DFT results

* B1 yttrium nitride: HSE06 hybrid DFT calculated band gap 1.09 eV; vs lab value: band gap 1.5 eV
* CrCoSr2O6 (Cm, #8): r2SCAN+U largest atomic moment 2.83 μB, magnetisation 0.00 T, lead of parallel spins over the best other order -19 meV per magnetic atom
* ZrCu2Al5 (I4/mmm): r2SCAN meta-GGA bulk modulus 121 GPa
* IrSrO4 (111) surface (C2/c, #15): r2SCAN meta-GGA adsorption energy of H2O on a metal or metalloid ion -0.87 eV, adsorption energy of NH3 on a metal or metalloid ion -0.76 eV, adsorption energy of H2O on a metal or metalloid ion less that of NH3 -0.11 eV
* Mo4O24P5 (Cc, #9): r2SCAN+U formation energy -2.19 eV per atom
* Si5O(PO4)6 (silicon oxide phosphate) (R-3, #148): HSE06 hybrid DFT calculated least direct gap 7.84 eV, density 2.77 g/cm³, energy above competing phases -12 meV/atom
* orthorhombic lanthanum gallate, native O interstitial: the study of a defect (r2SCAN, against HSE06's band edges) defect's formation energy in mid-gap, under the growth that favours it 3.09 eV, interstitial's formation energy in mid-gap, from its element 1.99 eV
* ZrSc2N3 (P-3m1, #164): r2SCAN meta-GGA volume 11.6 Å³ per atom
* Zr2N (201) surface (P42/mnm, #136): r2SCAN meta-GGA surface energy 2.34 J/m²
* BeAg2SiSe4 (I-4, #82): the study of doping limits (r2SCAN, against HSE06's band edges) n-type doping limit below the conduction-band bottom 1.151 eV, p-type doping limit above the valence-band top 0.04 eV
* Sc3SbS (C2/c, #15): r2SCAN meta-GGA shear modulus 42 GPa, Young's modulus 106 GPa
* Y8Si11 (001) surface (Imm2, #44): r2SCAN meta-GGA surface energy 1.17 J/m²
* maslovite (PtBiTe), (100)-oriented surface: BEEF-vdW, on RPBE's structures adsorption energy of H by BEEF-vdW -0.11 eV, adsorption energy of S by BEEF-vdW -0.03 eV, adsorption energy of H less that of S by BEEF-vdW -0.08 eV
* TaErSi (P4/nmm, #129): DFT (PBEsol) density 10.58 g/cm³, energy above competing phases 3 meV/atom, states at Fermi level 0.69 per eV per atom
* Ir3SmB2 (11-22) surface (P6/mmm, #191): r2SCAN meta-GGA surface energy 1.97 J/m²
* NiCoV6 (201) surface (Pm-3, #200), no spin: r2SCAN meta-GGA surface energy 3.14 J/m²